DFT results

When Si3As4 in P-43m is calculated with DFT (r2SCAN), the formation energy is -0.05 eV per atom.